First-principles data

| Compound | Space group | Case | Method | Remark | Result | observed |
|---|---|---|---|---|---|---|
| TiPt2S6 | C2/m, no. 12 | - | r2SCAN+rVV10 | - | cohesion energy calculated with SO coupling 4.57 eV atom⁻¹ | - |
| face-centered cubic K | - | - | r²SCAN | metallic, and in good metals electrons carry most of the heat | B/G 2.98; longitudinal elastic wave velocity (v_l) 2.43 km s⁻¹; shear sound velocity 1.17 km s⁻¹; average sound velocity 1.32 km s⁻¹; Debye temperature (Θ_D) 92 K; glass limit of κ_lat 0.15 W/(m·K) | K (Im-3m): transverse speed of sound 1230 m/s (at 12 MHz), Debye temperature 100 K (approximate value); K (bcc, Im-3m): longitudinal speed of sound 2600 m/s, or 2.6 km/s (293 K) |
| Pd7HfGe2 | I4/mmm, no. 139 | - | r²SCAN | - | plasma energy 4.19 eV; root mean square (RMS) electron velocity on the Fermi surface 7.15 ×10⁵ m/s; resistivity–mean free path product (ρλ) 20.8 ×10⁻¹⁶ Ω m²; minimum plasma frequency 3.48 eV; largest intraband plasma frequency 4.50 eV; resistivity scaling figure of merit ρλ for the best axis 17.8 ×10⁻¹⁶ Ω m² | - |
| NiCuF2 | R-3m, no. 166 | - | r²SCAN | - | average spin moment m_s per Ni site including the moments it induces 1.96 Bohr magnetons | - |
| Sn2IrRhTa2 | Pm, no. 6 | - | r2SCAN shifted to the HSE06 gap | - | 589 nm index of refraction with vibration direction nearly normal to (001) 5.09; refractive index n at 8° from [100] (λ = 589 nm) 5.10; RI at 589 nm (along b) 5.10 | - |
| Y3ScAg4 | P4/mmm | - | r²SCAN | - | electronic density of states at the Fermi level N(E_F) 0.59 per eV per atom | - |
| Sn2SeS | Pmn21 | - | r2SCAN+rVV10 | - | in-plane conduction-band effective mass 0.19 m_0; electron DOS mass m_de 0.43 m_0; electron effective density of states (Nc) at 300 K 7.2e+18 cm⁻³; energy separation between the two lowest conduction bands 0.65 eV; hole effective mass 0.39 m_0; in-plane hole effective mass 0.26 m_0 | - |
| Ba2Ag2F7 | C2/m | - | r²SCAN | - | electric field gradient (EFG) V_zz at silver nuclei -3.19 ×10²¹ V/m²; asymmetry parameter of the electric field gradient at Ag 0.17; electric field gradient (EFG) V_zz at barium nuclei 7.13 ×10²¹ V/m²; asymmetry parameter of the electric field gradient at Ba 0.72; unsigned quadrupole coupling constant (QCC) of Ba 40.7 MHz; highest Ba NQR frequency 22.0 MHz | - |
| RuSi64 | P-43m | - | r²SCAN | - | valence-band separation E_v1 − E_v2 within the VBM spin channel 0.03 eV | - |
| Cs3AgO2 | Pnnm | - | r2SCAN+rVV10 | - | single-crystal elastic constant C44 13.1 GPa; single-crystal elastic constant C55 13.3 GPa; single-crystal elastic constant C66 17.3 GPa | - |
| V2TaSb | Ama2, no. 40 | - | r²SCAN | - | incompressibility K 176 GPa | - |
| anticotunnite Cs2Se | - | - | r2SCAN+rVV10 | - | G-modulus 5.6 GPa; Young's modulus E 14.9 GPa; Poisson's ratio 0.33; calculated density 4.46 g/cm³; incompressibility K 13.0 GPa; universal elastic anisotropy index 1.3 | Cs2Se (phase not stated): density 4.39 g/cm³ (pycnometric) |
| Cd(NH3)2S | C2/c | - | r2SCAN+rVV10 shifted to the HSE06 gap | - | static index of refraction (electronic only) 1.96; high-frequency relative permittivity 3.85; n at 589 nm 2.03; optical birefringence (λ → ∞) 0.131; birefringence at a wavelength of 589 nm 0.147; V_d 19 | - |
| FeNiCu2 | R3m | - | r²SCAN | - | worst-axis ρ_0λ 17.4 ×10⁻¹⁶ Ω m² | - |
| IrNdBa2O6 | Fm-3m, no. 225 | - | r²SCAN | - | ε_2 at 0.5 eV excluding the intraband (Drude) term 1.6; ε_2 at 0.75 eV excluding the intraband (Drude) term 0.26; ε_2 at 1 eV excluding the intraband (Drude) term 0.05; ε_2 at 1.25 eV excluding the intraband (Drude) term 0.00; ε_2 at 1.5 eV excluding the intraband (Drude) term 0.00; ε_2 at 2 eV excluding the intraband (Drude) term 0.25 | - |
| Cs3U2O6(PO4) | C2/c | - | r2SCAN with spin–orbit coupling | - | band gap E_g including spin-orbit coupling (r2SCAN) 2.03 eV | - |
| Al5Ru4Ni | P4/mmm, no. 123 | - | r²SCAN | - | average Bader volume of Ni 16.9 Å^3; average Bader volume of Ru 21.8 Å^3; average Bader volume of Al 5.2 Å^3 | - |
| TiCuAu2 | Pmmn | - | r²SCAN | - | Ti 3d orbital occupancy per atom 2.9; DOS-weighted average of E − E_F over occupied Ti 3d states -2.27 eV; Cu 3d orbital occupancy per atom 9.7; DOS-weighted average of E − E_F over occupied Cu 3d states -2.90 eV; Au 5d orbital occupancy per atom 9.6; DOS-weighted average of E − E_F over occupied Au 5d states -5.33 eV | - |
| Al3PtSc4 | P4/mmm, no. 123 | - | r²SCAN | - | incompressibility 94 GPa | - |
| thortveitite (Sc2Si2O7) | C2/m | - | r²SCAN | - | single-crystal elastic constant C44 102 GPa; single-crystal elastic constant C55 92.5 GPa; single-crystal elastic constant C66 65.6 GPa; single-crystal elastic constant C15 -4.7 GPa; single-crystal elastic constant C25 32.8 GPa; single-crystal elastic constant C35 12.5 GPa | - |
| SnPbY | Cmcm, no. 63 | 119Sn Mössbauer spectrum | r²SCAN | - | Sn IS vs. CaSnO3 or SnO2 2.15 mm/s; QS(Sn) -1.65 mm/s; electric field gradient (EFG) V_zz at tin nuclei 17.8 ×10²¹ V/m²; asymmetry parameter of the electric field gradient at Sn 0.87 | - |
| Cd4Ca | Immm, no. 71 | - | r²SCAN | - | average Bader volume of Ca 15.6 Å^3; average Bader volume of Cd 26.2 Å^3 | - |
| ZnLa4Se3 | I4/mmm, no. 139 | - | r2SCAN+rVV10 | - | real part of the dielectric constant at a wavelength of 633 nm -2.2; Im(ε) at 633 nm 8.1 | - |
| Co2CaSi4O12 | C2, no. 5 | - | r2SCAN+U | - | avg. Bader charge (Ca) 1.63 e; avg. Bader charge (Co) 1.84 e; avg. Bader charge (Si) 3.33 e; avg. Bader charge (O) -1.55 e | - |
| ZnRhFeTa | F-43m, no. 216 | - | r²SCAN | - | electronic density of states at the Fermi level N(E_F) 0.61 per eV per atom | - |
| Ti2NiS4 | Fd-3m, no. 227 | - | r²SCAN | - | avg. Bader charge (Ni) 0.54 e; avg. Bader charge (Ti) 1.78 e; avg. Bader charge (S) -1.03 e | - |
| Y4PNSe2 | P2/m | - | r²SCAN | - | small-sphere absorption in water over the 400–700 nm range 14 μm²/μm³; small-sphere absorption in water over the 700–1350 nm range 16 μm²/μm³ | - |
| HgCaBr2 | R-3m, no. 166 | - | r2SCAN+rVV10 shifted to the HSE06 gap | - | static index of refraction (electronic only) 1.93; high-frequency relative permittivity 3.74; n at 589 nm 2.01; optical birefringence (λ → ∞) 0.031; birefringence at a wavelength of 589 nm 0.048; V_d 17 | - |
| Ir5La | P6/mmm, no. 191 | - | r²SCAN | - | La 5d projected DOS at the Fermi level (states/eV per La atom) 0.36; La 4f projected DOS at the Fermi level (states/eV per La atom) 0.11; Ir 5d projected DOS at the Fermi level (states/eV per Ir atom) 1.27 | - |
| Bi2Pd9Ca | P4/mmm, no. 123 | - | r²SCAN | - | DOS(E_F) (with SOC) 0.28 per eV per atom | - |
| PaSr2Rb3O6 | C2/m, no. 12 | - | HSE | - | theoretical band gap E_g 5.0 eV | - |
| CdAg2GeTeSe3 | Cm, no. 8 | - | r2SCAN+rVV10 | - | G-modulus 13.0 GPa; Young's modulus E 35.8 GPa; Poisson's ratio 0.37; calculated density 5.84 g/cm³; incompressibility K 46.3 GPa; universal elastic anisotropy index 0.96 | - |